{"compound": "Mg15SnTa8N24", "space_group": "P1, triclinic", "method": "r²SCANh", "cell volume per atom [Å^3/atom]": 13.4}